With r2SCAN+rVV10, we obtain for a (001)-oriented surface of Zr₂Se₅S in Pm, no. 6 a specific surface energy of 0.17 J m-2.
With r2SCAN+rVV10, we obtain for the (11-20) surface of MgCdS2 in R3m a specific surface energy of 0.67 J m-2.
Calculations on the (110) surface of HfSnS3 in P21/c with r2SCAN+rVV10 yield a specific surface energy of 0.42 J m-2.
Calculations on a (110)-oriented surface of GaSe in I4/mcm, no. 140 with DFT-r2SCAN yield a specific surface energy of 0.11 J m-2.
With r2SCAN+rVV10, we obtain for a (103)-oriented surface of Mo₂Tc in I4/mmm, no. 139 a specific surface energy of 3.22 J m-2.
With DFT-r2SCAN, we obtain for a (311)-oriented surface of Ag₂HgSiO₄ in Fmm2, no. 42 (remark: perhaps lowered by a distortion) a specific surface energy of 0.68 J m-2.
With r2SCAN+rVV10, we obtain for the (100) surface of In2GaN3 in Cmc21 a specific surface energy of 1.84 J m-2.
With DFT-r2SCAN, we obtain for a (201)-oriented surface of Pb₂In₂S₅ in C2/m, no. 12 a specific surface energy of 0.23 J m-2.
With r2SCAN+rVV10, we obtain for the (011) surface of RbAgCdTe2 in Pnma a specific surface energy of 0.39 J m-2.
With r2SCAN+rVV10, we obtain for the (210) surface of BaIrP in P213 a specific surface energy of 1.17 J m-2.
Calculations on a (210)-oriented surface of CdZnP₄ in Pna2₁, no. 33 with DFT-r2SCAN yield a specific surface energy of 0.63 J m-2.
Calculations on a (170)-oriented surface of YNiAl₂ in Cmcm, no. 63 (no spin) with DFT-r2SCAN yield a specific surface energy of 1.55 J m-2.
With r2SCAN+rVV10, we obtain for a (100)-oriented surface of LiCa₇Y₂BiS₄F₁₆ in I4mm, no. 107 a specific surface energy of 0.81 J m-2.
Calculations on the (101) surface of Cu2Pt4SiB2S10 in P2221 with DFT-r2SCAN (remark: may be polar) yield a specific surface energy of 0.84 J m-2.
Calculations on the (210) surface of Li3Al in Pm-3m with DFT-r2SCAN yield a specific surface energy of 0.51 J m-2.
With r2SCAN+rVV10, we obtain for the (162) surface of GaAlSi2As2 in Pmn21 (remark: may be polar) a specific surface energy of 1.19 J m-2.
Calculations on a (112̄)-oriented surface of Cu₂CdGeSeS₃ in Cm, no. 8 with DFT-r2SCAN yield a specific surface energy of 0.51 J m-2.
Calculations on a (101̄0)-oriented surface of CsTaBr₆ in R3̄, no. 148 with r2SCAN+rVV10 yield a specific surface energy of 0.15 J m-2.
Calculations on a (121)-oriented surface of ZnInGaGeAs₄ in I4̄, no. 82 with DFT-r2SCAN yield a specific surface energy of 0.71 J m-2.
Calculations on a (0001)-oriented surface of ScAlTeO₆ in P3̄1c, no. 163 with DFT-r2SCAN yield a specific surface energy of 1.50 J m-2.
Calculations on a (311)-oriented surface of WN₂ in Fd3̄m, no. 227 with DFT-r2SCAN (remark: may be polar) yield a specific surface energy of 1.45 J m-2.
Calculations on a (210)-oriented surface of CsAg in Fm3̄m, no. 225 with r2SCAN+rVV10 yield a specific surface energy of 0.19 J m-2.
Calculations on a (103̄)-oriented surface of CdZn₃Se₄ in P2₁, no. 4 with r2SCAN+rVV10 yield a specific surface energy of 0.48 J m-2.
With r2SCAN+U, we obtain for a (121)-oriented surface of perovskite YFeO₃ a specific surface energy of 1.34 J m-2.
Calculations on a (221)-oriented surface of BeThO₃ in Pm3̄m, no. 221 with DFT-r2SCAN yield a specific surface energy of 0.79 J m-2.
With DFT-r2SCAN, we obtain for the (10-10) surface of Fe8Sn in R-3 a specific surface energy of 2.06 J m-2.
With DFT-r2SCAN, we obtain for a (101̄2)-oriented surface of LiGa₂ in P6₃/mmc, no. 194 a specific surface energy of 0.66 J m-2.
With DFT-r2SCAN, we obtain for a (112̄1)-oriented surface of TeO₂ in P3₂21, no. 154 (remark: perhaps lowered by a distortion) a specific surface energy of 0.21 J m-2.
Calculations on a (101)-oriented surface of CsLiZn₂Te₃ in P4₂/mmc, no. 131 with r2SCAN+rVV10 yield a specific surface energy of 0.31 J m-2.
With DFT-r2SCAN, we obtain for a (112̄0)-oriented surface of LuInO₃ in R3̄, no. 148 a specific surface energy of 1.46 J m-2.
Calculations on a (011̄5)-oriented surface of SnBi₂Sb₂ in P3m1, no. 156 with r2SCAN+rVV10 yield a specific surface energy of 0.46 J m-2.
Calculations on a (101̄1)-oriented surface of LuAlO₃ in P6₃/mmc, no. 194 with DFT-r2SCAN yield a specific surface energy of 1.36 J m-2.